Compound, Space group, System, Method, Remark, Result
ordered MgSn0.5Si0.5As2, I-4, -, r2SCAN and r2SCAN+rVV10, signs depend on the cell's orientation, electronic term of the EO tensor element r63 3.87 pm/V; electronic term of the EO tensor element r41 3.61 pm/V; electronic term of the EO tensor element r51 0.82 pm/V; electronic term of the EO tensor element r13 0.88 pm/V
orthorhombic yttrium tungstate, -, holes in the valence band, r2SCAN+SOC, "The holes are so heavy that they may hop rather than move in bands, which the calculation assumes", Seebeck coefficient S at T = 600 K and doping concentration 1e+18 cm⁻³ 814 uV/K; Seebeck coefficient S at T = 600 K and doping concentration 1e+19 cm⁻³ 615 uV/K; Seebeck coefficient S at T = 600 K and doping concentration 1e+20 cm⁻³ 417 uV/K; Seebeck coefficient S at T = 600 K and doping concentration 1e+21 cm⁻³ 222 uV/K
CuYSrSe2S, Cmcm, holes in the valence band, HSE06+SOC, -, Seebeck coefficient S at T = 300 K and doping concentration 1e+18 cm⁻³ 481 uV/K; Seebeck coefficient S at T = 300 K and doping concentration 1e+19 cm⁻³ 292 uV/K; Seebeck coefficient S at T = 300 K and doping concentration 1e+20 cm⁻³ 138 uV/K; Seebeck coefficient S at T = 300 K and doping concentration 1e+21 cm⁻³ 47 uV/K
VTaHfO6, P42nm, at 300 K, r2SCAN+U, -, 100 × F_cubic/F_harmonic at classical thermal displacements 14; four-phonon percentage of the total scattering rate of heat-carrying phonons 5; percentage of lattice thermal conductivity from wave-like tunnelling 6
V2Nb2BaO11, R-3m, holes in the valence band, HSE06+SOC, -, largest ratio of power factor to scattering time at 300 K with a thermopower of at least 100 μV/K in magnitude 7.8 ×10¹⁰ W/(m K² s)
defect chalcopyrite cadmium gallium telluride, I-4, -, HSE06+SOC, -, carrier concentration n = p in the undoped material at 900 K 1.3e+15 cm⁻³
HgCu2SiTe2Se2, C2, -, r2SCAN+SOC, "The undoped crystal's own electrons and holes change the coefficient by 10 μV/K or more up to 10¹⁹ per cm³ at 600 K and up to 10²⁰ at 900 K, and the second set's often at heavier doping and lower temperature too. Those values, of which some even have their sign reversed, hang on the gap, and on giving electrons and holes the same relaxation time. r2SCAN usually makes a gap too narrow. HSE06 gives these bands a gap of 0.76 eV", undoped Seebeck coefficient along the best-conducting direction at 300 K -68 uV/K; undoped Seebeck coefficient along the best-conducting direction at 600 K -71 uV/K; undoped Seebeck coefficient along the best-conducting direction at 900 K -117 uV/K; undoped Seebeck coefficient along the second-best conducting direction at 300 K -261 uV/K; undoped Seebeck coefficient along the second-best conducting direction at 600 K -188 uV/K; undoped Seebeck coefficient along the second-best conducting direction at 900 K -161 uV/K
CaHAsO4·2H2O, Cc, -, r2SCAN+rVV10 and r2SCAN, -, max. thickness-shear k² 3.4 %; maximum effective transverse piezoelectric stress constant of a clamped thin film 0.26 C/m²; max. energy harvesting FoM 1.1 GPa
CoNiF4, Cmmm, at 600 K, r2SCAN+U, -, median heat-carrier MFP 7.6 nm; median speed of heat-carrying phonons 2.9 km/s; median phonon lifetime (heat-carrying modes) 2.2 ps
RbEuO2, R-3m, -, DFT (r2SCAN), -, F_vib including zero-point energy at 50 K 39 meV per atom; F_vib including zero-point energy at 100 K 35 meV per atom; F_vib including zero-point energy at 200 K 18 meV per atom; F_vib including zero-point energy at 298 K -8 meV per atom; F_vib including zero-point energy at 600 K -132 meV per atom; F_vib including zero-point energy at 1000 K -354 meV per atom
Ca3AsP, P21/c, at 300 K, r2SCAN+rVV10, -, frequency at 50% cumulative lattice thermal conductivity for 100 nm grains 66 cm-1; frequency at 90% cumulative lattice thermal conductivity for 100 nm grains 190 cm-1
HgMgSi2P4, I-4, -, DFT (r2SCAN), -, electronic dielectric constant 9.74; vibrational part of the static dielectric constant 2.96; refractive index (RI) 3.12; Δn 0.076; reflectivity below the band gap 0.265; electronic polarisability 29.8 Å³ per formula unit